{"compound": "Pt2FePd", "space_group": "Imm2", "method": "SevenNet-0 (machine-learned potential)", "lowest zone-centre optic mode frequency (negative when imaginary) [cm-1]": -62.28}
{"compound": "TaIr3Al2", "space_group": "P4/mmm", "method": "hybrid DFT (HSE06)", "average DOS within approximately ±0.2 eV of the Fermi level [states/eV per atom]": 0.193}
{"compound": "TiMn5Ge2", "space_group": "P-4m2", "system": "P = 12 GPa", "method": "PBEsol+SOC", "net spin moment [μB/atom]": 0.23}
{"compound": "B2PSb", "space_group": "R3m", "method": "DD-r²SCANH", "calculated energy gap [eV]": 0.90}
{"compound": "TiVS2Se2", "space_group": "P-3m1", "method": "hybrid DFT (HSE06)", "highest spin moment of any atom [Bohr magnetons]": 1.394}
{"compound": "AsSCl", "space_group": "P-1", "method": "HSE06+D3(BJ)", "calculated energy gap [eV]": 2.70}
{"compound": "CoFe5", "space_group": "Amm2", "method": "DFT (r2SCAN)", "remark": "doubtful: it relaxed to a cell whose proportions differ from the given one's by over 8%", "volume per atom [Å^3/atom]": 11.9}
{"compound": "CaTcF6", "space_group": "Fm-3m", "method": "PET-MAD-S 1.6 (machine-learned potential)", "bulk modulus K [GPa]": 60}